6-atom copper nucleus on the clean GaAs(110) surface, most stable cluster geometry obtained, surface reaction not included by r2SCAN+rVV10 (remark: this method missed its lab check; an atom lies within the surface; a larger cell may hold a lower, longer shape; rests on an intact structure that is metastable against reacting with the surface) => −E_form per atom of the adsorbed cluster, relative to isolated adatoms (positive = stable) 0.70 eV, energy per atom above the bulk-metal reference 0.96 eV, binding energy per atom relative to free atoms (positive = bound) 3.17 eV, E_4 + E_2 − E_N (adsorbed clusters, N the total number of atoms) 0.35 eV, E_3 + E_3 − E_N (adsorbed clusters, N the total number of atoms) 1.21 eV
a 6-atom Cu cluster on Si(111), with one H on each top Si atom, lowest form found, unreacted with the surface by r2SCAN+rVV10 (remark: this method missed its lab check; an atom lies within the surface; includes the cost of raising sunken adatoms to the surface; a larger cell may hold a lower, longer shape; rests on an intact structure that is metastable against reacting with the surface) => −E_form per atom of the adsorbed cluster, relative to isolated adatoms (positive = stable) 0.52 eV, binding energy of one atom to the rest of the adsorbed cluster, relative to an isolated adatom (positive if bound) 1.12 eV
cluster of 4 Ru atoms on Ag(111), most stable cluster geometry obtained, surface reaction not included by RPBE (remark: the same calculation in r2SCAN+rVV10 missed its lab check; its magnetic state differs between methods) => −E_form per atom of the adsorbed cluster, relative to isolated adatoms (positive = stable) 1.77 eV, binding energy of one atom to the rest of the adsorbed cluster, relative to an isolated adatom (positive if bound) 2.74 eV, energy per atom above the bulk-metal reference 2.25 eV, binding energy per atom relative to free atoms (positive = bound) 3.73 eV, E_2 + E_2 − E_N (adsorbed clusters, N the total number of atoms) 2.97 eV
a 5-atom Mo cluster on TiN(111), with a full layer of NH in the places of the next N, lowest form found, unreacted with the surface by DFT (PBEsol) (remark: the same calculation in r2SCAN+rVV10 missed its lab check; rests on an intact structure that is metastable against reacting with the surface; an idealized termination) => −E_form per atom of the adsorbed cluster, relative to isolated adatoms (positive = stable) 0.70 eV, binding energy of one atom to the rest of the adsorbed cluster, relative to an isolated adatom (positive if bound) 0.44 eV, energy per atom above the bulk-metal reference 2.25 eV, binding energy per atom relative to free atoms (positive = bound) 4.87 eV, E_3 + E_2 − E_N (adsorbed clusters, N the total number of atoms) 2.25 eV
3-atom tin nucleus on the clean MgO(100) surface, most stable cluster geometry obtained, surface reaction not included by r2SCAN+rVV10 (remark: this method missed its lab check) => −E_form per atom of the adsorbed cluster, relative to isolated adatoms (positive = stable) 0.95 eV, binding energy of one atom to the rest of the adsorbed cluster, relative to an isolated adatom (positive if bound) 1.19 eV, binding energy per atom relative to free atoms (positive = bound) 2.47 eV
5-atom Mo cluster on hydroxylated α-Al₂O₃(0001), with 15.3 bridging OH per nm², most stable cluster geometry obtained, surface reaction not included by r2SCAN+rVV10 (remark: this method missed its lab check; rests on an intact structure that is metastable against reacting with the surface) => −E_form per atom of the adsorbed cluster, relative to isolated adatoms (positive = stable) 2.30 eV, binding energy of one atom to the rest of the adsorbed cluster, relative to an isolated adatom (positive if bound) 3.70 eV, energy per atom above the bulk-metal reference 3.14 eV, binding energy per atom relative to free atoms (positive = bound) 2.85 eV, E_3 + E_2 − E_N (adsorbed clusters, N the total number of atoms) 3.92 eV
cluster of 2 Pd atoms on Ta(110), most stable cluster geometry obtained, surface reaction not included by DFT (PBEsol) (remark: the same calculation in r2SCAN+rVV10 missed its lab check) => −E_form per atom of the adsorbed cluster, relative to isolated adatoms (positive = stable) 0.02 eV, binding energy of one atom to the rest of the adsorbed cluster, relative to an isolated adatom (positive if bound) 0.04 eV, energy per atom above the bulk-metal reference -0.95 eV, binding energy per atom relative to free atoms (positive = bound) 5.39 eV
2-atom W cluster on the bare, p(2×2)-reconstructed Ge(100) surface with buckled dimers, lowest-energy structure found, surface reactions included by HSE06+D3(BJ)//r2SCAN+rVV10 (remark: the same calculation in r2SCAN+rVV10 missed its lab check; may include a change of the surface itself; an atom lies within the surface; it reacts with the surface, and a lower structure may well be missing) => −E_form per atom of the adsorbed cluster, relative to isolated adatoms (positive = stable) 0.25 eV, binding energy per atom relative to free atoms (positive = bound) 5.45 eV
4 Ru atoms clustered on an α-cristobalite SiO₂(101) surface having 4.9 single surface hydroxyls (one OH per Si) per nm², most stable cluster geometry obtained, surface reaction not included by rev-vdW-DF2 (remark: the same calculation in r2SCAN+rVV10 missed its lab check; may include a change of the surface itself; rests on an intact structure that is metastable against reacting with the surface) => −E_form per atom of the adsorbed cluster, relative to isolated adatoms (positive = stable) 2.78 eV, binding energy of one atom to the rest of the adsorbed cluster, relative to an isolated adatom (positive if bound) 4.43 eV
Mo_4 cluster on graphene, most stable cluster geometry obtained, surface reaction not included by rev-vdW-DF2 (remark: the same calculation in r2SCAN+rVV10 missed its lab check) => −E_form per atom of the adsorbed cluster, relative to isolated adatoms (positive = stable) 3.10 eV, binding energy of one atom to the rest of the adsorbed cluster, relative to an isolated adatom (positive if bound) 4.38 eV, energy per atom above the bulk-metal reference 3.27 eV, binding energy per atom relative to free atoms (positive = bound) 3.49 eV, E_2 + E_2 − E_N (adsorbed clusters, N the total number of atoms) 4.05 eV
cluster of 2 Al atoms on Ti(0001), most stable cluster geometry obtained, surface reaction not included by r2SCAN+rVV10 (remark: this method missed its lab check; the slab's magnetism may be an artefact) => −E_form per atom of the adsorbed cluster, relative to isolated adatoms (positive = stable) 0.17 eV, binding energy of one atom to the rest of the adsorbed cluster, relative to an isolated adatom (positive if bound) 0.34 eV, energy per atom above the bulk-metal reference -0.09 eV, binding energy per atom relative to free atoms (positive = bound) 3.83 eV
6-atom titanium nucleus on the clean TiC(100) surface, most stable cluster geometry obtained, surface reaction not included by RPBE (remark: the same calculation in r2SCAN+rVV10 missed its lab check; a larger cell may hold a lower, longer shape; rests on an intact structure that is metastable against reacting with the surface) => −E_form per atom of the adsorbed cluster, relative to isolated adatoms (positive = stable) 0.55 eV, energy per atom above the bulk-metal reference 0.69 eV, binding energy per atom relative to free atoms (positive = bound) 4.12 eV, E_4 + E_2 − E_N (adsorbed clusters, N the total number of atoms) 0.84 eV, E_3 + E_3 − E_N (adsorbed clusters, N the total number of atoms) 0.68 eV
Pt_2/ML-WS₂ (ML = monolayer), most stable cluster geometry obtained, surface reaction not included by r2SCAN+rVV10 (remark: this method missed its lab check) => −E_form per atom of the adsorbed cluster, relative to isolated adatoms (positive = stable) 0.27 eV, binding energy of one atom to the rest of the adsorbed cluster, relative to an isolated adatom (positive if bound) 0.54 eV, energy per atom above the bulk-metal reference 3.05 eV, binding energy per atom relative to free atoms (positive = bound) 3.06 eV
3-atom cobalt nucleus on the clean GaN(10-10) surface, most stable cluster geometry obtained, surface reaction not included by DFT (PBEsol) (remark: the same calculation in r2SCAN+rVV10 missed its lab check; a much lower form may have been missed) => −E_form per atom of the adsorbed cluster, relative to isolated adatoms (positive = stable) 1.21 eV, binding energy of one atom to the rest of the adsorbed cluster, relative to an isolated adatom (positive if bound) 1.56 eV, energy per atom above the bulk-metal reference 1.77 eV, binding energy per atom relative to free atoms (positive = bound) 4.05 eV
Pd_5 cluster on the clean Ta-terminated θ-TaN(0001) surface, most stable cluster geometry obtained, surface reaction not included by r2SCAN+rVV10 (remark: this method missed its lab check; a larger cell may hold a lower, longer shape; the program warned about an electronic state; the slab's magnetism may be an artefact; a cluster changed between flat and heaped in this method) => −E_form per atom of the adsorbed cluster, relative to isolated adatoms (positive = stable) 0.07 eV, binding energy of one atom to the rest of the adsorbed cluster, relative to an isolated adatom (positive if bound) 0.11 eV, binding energy per atom relative to free atoms (positive = bound) 5.46 eV, E_3 + E_2 − E_N (adsorbed clusters, N the total number of atoms) 0.23 eV
6-atom iridium cluster on the bare (110) surface of rutile TiO₂, most stable cluster geometry obtained, surface reaction not included by HSE06+D3(BJ)//r2SCAN+rVV10 (remark: the same calculation in r2SCAN+rVV10 missed its lab check; the program warned about an electronic state; depends on the slab's thickness) => −E_form per atom of the adsorbed cluster, relative to isolated adatoms (positive = stable) 2.15 eV, binding energy per atom relative to free atoms (positive = bound) 4.57 eV, E_4 + E_2 − E_N (adsorbed clusters, N the total number of atoms) 2.39 eV
5-atom gold nucleus on the clean monoclinic HfO₂(-111) surface, most stable cluster geometry obtained, surface reaction not included by r2SCAN+rVV10 (remark: this method missed its lab check; rests on an intact structure that is metastable against reacting with the surface) => −E_form per atom of the adsorbed cluster, relative to isolated adatoms (positive = stable) 1.12 eV, binding energy of one atom to the rest of the adsorbed cluster, relative to an isolated adatom (positive if bound) 0.86 eV, energy per atom above the bulk-metal reference 1.21 eV, binding energy per atom relative to free atoms (positive = bound) 2.61 eV, E_3 + E_2 − E_N (adsorbed clusters, N the total number of atoms) 0.79 eV
2-atom W cluster on bare bixbyite In2O3(111), lowest-energy structure found, surface reactions included by rev-vdW-DF2 (remark: the same calculation in r2SCAN+rVV10 missed its lab check; it reacts with the surface, and a lower structure may well be missing) => −E_form per atom of the adsorbed cluster, relative to isolated adatoms (positive = stable) -0.50 eV, energy per atom above the bulk-metal reference 1.05 eV, binding energy per atom relative to free atoms (positive = bound) 7.68 eV
6-atom Rh nucleus on a substrate-free MoS₂ monolayer with one S vacancy for every 16 top S sites, most stable cluster geometry obtained, surface reaction not included by r2SCAN+rVV10 (remark: this method missed its lab check; each separated part has a vacancy of its own; rests on an intact structure that is metastable against reacting with the surface; the program warned about an electronic state) => −E_form per atom of the adsorbed cluster, relative to isolated adatoms (positive = stable) -0.60 eV, binding energy of one atom to the rest of the adsorbed cluster, relative to an isolated adatom (positive if bound) -0.31 eV, E_4 + E_2 − E_N (adsorbed clusters, N the total number of atoms) 0.02 eV, E_3 + E_3 − E_N (adsorbed clusters, N the total number of atoms) -0.86 eV
a 2-atom Cu cluster on monolayer 1T-SnS2, lowest form found, unreacted with the surface by r2SCAN+rVV10 (remark: this method missed its lab check; a much lower form may have been missed; the flat form isn't level) => −E_form per atom of the adsorbed cluster, relative to isolated adatoms (positive = stable) -0.18 eV, binding energy of one atom to the rest of the adsorbed cluster, relative to an isolated adatom (positive if bound) -0.37 eV, energy per atom above the bulk-metal reference 1.15 eV, binding energy per atom relative to free atoms (positive = bound) 2.99 eV
6-atom rhodium nucleus on the clean TaC(100) surface, most stable cluster geometry obtained, surface reaction not included by RPBE (remark: the same calculation in r2SCAN+rVV10 missed its lab check; a larger cell may hold a lower, longer shape) => −E_form per atom of the adsorbed cluster, relative to isolated adatoms (positive = stable) 0.39 eV, binding energy of one atom to the rest of the adsorbed cluster, relative to an isolated adatom (positive if bound) 0.56 eV, energy per atom above the bulk-metal reference 0.36 eV, binding energy per atom relative to free atoms (positive = bound) 4.63 eV, E_4 + E_2 − E_N (adsorbed clusters, N the total number of atoms) 0.57 eV, E_3 + E_3 − E_N (adsorbed clusters, N the total number of atoms) 0.46 eV
Rh_5 cluster on the clean α-MoO₃(010) surface, most stable cluster geometry obtained, surface reaction not included by rev-vdW-DF2 (remark: the same calculation in r2SCAN+rVV10 missed its lab check; an atom lies within the surface) => −E_form per atom of the adsorbed cluster, relative to isolated adatoms (positive = stable) 0.48 eV, binding energy of one atom to the rest of the adsorbed cluster, relative to an isolated adatom (positive if bound) 0.65 eV, energy per atom above the bulk-metal reference 1.87 eV, binding energy per atom relative to free atoms (positive = bound) 4.24 eV, E_3 + E_2 − E_N (adsorbed clusters, N the total number of atoms) 0.76 eV
3-atom Cu cluster on bare C54-TiSi2(001), lowest-energy structure found, surface reactions included by RPBE (remark: the same calculation in r2SCAN+rVV10 missed its lab check; may include a change of the surface itself; it reacts with the surface, and a lower structure may well be missing; the thin slab distorts; the surface is metastable, as it has a lower form) => −E_form per atom of the adsorbed cluster, relative to isolated adatoms (positive = stable) -0.15 eV, energy per atom above the bulk-metal reference 0.07 eV, binding energy per atom relative to free atoms (positive = bound) 2.96 eV
a 6-atom Ru cluster on Cu(111), lowest form found, unreacted with the surface by RPBE (remark: the same calculation in r2SCAN+rVV10 missed its lab check) => −E_form per atom of the adsorbed cluster, relative to isolated adatoms (positive = stable) 1.60 eV, energy per atom above the bulk-metal reference 1.64 eV, binding energy per atom relative to free atoms (positive = bound) 4.33 eV, E_4 + E_2 − E_N (adsorbed clusters, N the total number of atoms) 2.01 eV, E_3 + E_3 − E_N (adsorbed clusters, N the total number of atoms) 2.57 eV